{"compound": "sodium lanthanum titanate", "space_group": "No. 123", "system": "shear strain of +2.25% between the [110] and [001] directions", "method": "GGA-PBEsol", "remark": "doubtful", "hole effective mass (harmonic mean over directions) [m_e]": 1.216}
{"compound": "indium aluminum nitride (In4AlN5)", "space_group": "No. 139", "method": "GGA-PBEsol", "hole effective mass (harmonic mean over directions) [m_e]": 0.591}
{"compound": "silver hafnium tungsten oxide (Ag2HfWO6)", "space_group": "No. 5", "method": "GGA-PBE", "hole effective mass (harmonic mean over directions) [m_e]": 1.501}
{"compound": "GeHf5N8", "space_group": "No. 6", "method": "GLLB-SC", "remark": "doubtful", "hole effective mass (harmonic mean over directions) [m_e]": 1.922}
{"compound": "tungsten molybdenum selenide (WMoSe4)", "space_group": "No. 164", "method": "GGA-PBEsol", "hole effective mass (harmonic mean over directions) [m_e]": 1.020}
{"compound": "tin monoselenide", "system": "two-dimensional crystal", "method": "GGA-PBEsol", "remark": "doubtful", "hole effective mass (harmonic mean over directions) [m_e]": 0.082}
{"compound": "potassium zinc lanthanum hydride (KZnLaH6)", "space_group": "No. 156", "method": "GGA-PBE", "hole effective mass (harmonic mean over directions) [m_e]": 0.363}
{"compound": "TeMoO6", "space_group": "P4/mbm", "system": "at 20 GPa", "method": "r²SCAN", "remark": "doubtful", "hole effective mass (harmonic mean over directions) [m_e]": 1.987}
{"compound": "Pb4Zr2Sb2O13", "space_group": "No. 44", "method": "GGA-PBE", "remark": "doubtful", "hole effective mass (harmonic mean over directions) [m_e]": 0.949}
{"compound": "zirconium titanium oxide (ZrTi3O8)", "space_group": "No. 65", "method": "GGA-PBE", "hole effective mass (harmonic mean over directions) [m_e]": 2.761}
{"compound": "BaHfO2S", "space_group": "No. 123", "method": "GGA-PBEsol", "remark": "doubtful", "hole effective mass (harmonic mean over directions) [m_e]": 1.422}
{"compound": "hafnium zirconium titanium oxide (HfZr2TiO8)", "space_group": "No. 3", "system": "shear strain of +1.5% between the [010] and [001] directions", "method": "GGA-PBEsol", "remark": "doubtful", "hole effective mass (harmonic mean over directions) [m_e]": 2.897}
{"compound": "HfSiC2", "space_group": "No. 160", "method": "GGA-PBE", "remark": "doubtful", "hole effective mass (harmonic mean over directions) [m_e]": 1.299}
{"compound": "MgZn5S4Te2", "space_group": "No. 156", "system": "+1.5% (0001) biaxial strain", "method": "GGA-PBEsol", "remark": "doubtful: the gap is so narrow that the bands may be inverted", "hole effective mass (harmonic mean over directions) [m_e]": 0.358}
{"compound": "lead zinc selenide (PbZnSe2)", "space_group": "No. 160", "method": "GGA-PBEsol", "hole effective mass (harmonic mean over directions) [m_e]": 0.453}
{"compound": "4H-silicon carbide", "system": "-1.2% (0001) biaxial strain", "observed": "unstrained SiC (4H, P63mc): hole mass = 1 m_e (density-of-states)", "method": "GFN1-xTB (tight binding)", "hole effective mass (harmonic mean over directions) [m_e]": 1.030, "total energy per atom referenced to zero strain [meV per atom]": 5.104, "average in-plane stress (tensile positive) [GPa]": -6.137}
{"compound": "ReO3-type tungsten(VI) oxide", "system": "-1.5% uniaxial deformation along [001]", "method": "GGA-PBEsol", "remark": "doubtful", "hole effective mass (harmonic mean over directions) [m_e]": 1.691}
{"compound": "scandium yttrium indium oxide (Sc2YInO6)", "space_group": "No. 146", "method": "GGA-PBEsol", "remark": "doubtful", "hole effective mass (harmonic mean over directions) [m_e]": 2.895}
{"compound": "Sn2GeSiO8", "space_group": "No. 35", "system": "+2% biaxial strain parallel to (001), zero out-of-plane strain", "method": "GGA-PBE", "hole effective mass (harmonic mean over directions) [m_e]": 1.639, "total energy per atom referenced to zero strain [meV per atom]": 8.640, "average in-plane stress (tensile positive) [GPa]": 6.533}
{"compound": "RbLiNb2O6", "space_group": "R3", "method": "GGA-PBE", "hole effective mass (harmonic mean over directions) [m_e]": 2.992}
{"compound": "magnesium cadmium lead oxide (MgCdPb2O4)", "space_group": "No. 99", "method": "LDA", "hole effective mass (harmonic mean over directions) [m_e]": 0.882}
{"compound": "h-boron nitride", "space_group": "No. 194", "system": "P = 0.5 GPa", "method": "rev-vdW-DF2", "remark": "doubtful", "hole effective mass (harmonic mean over directions) [m_e]": 0.943}
{"compound": "W3MoSe7Te", "space_group": "Cm", "system": "+3.38% shear strain between [001] and [010]", "method": "GFN1-xTB (tight binding)", "hole effective mass (harmonic mean over directions) [m_e]": 0.990, "total energy per atom referenced to zero strain [meV per atom]": 5.064, "shearing stress (τ) [GPa]": 2.521}
{"compound": "rubidium silver antimonide (Rb2AgSb)", "space_group": "No. 63", "system": "+1.6% biaxial strain parallel to (100), zero out-of-plane strain", "method": "GGA-PBEsol", "hole effective mass (harmonic mean over directions) [m_e]": 1.840, "total energy per atom referenced to zero strain [meV per atom]": 2.435, "average in-plane stress (tensile positive) [GPa]": 0.667}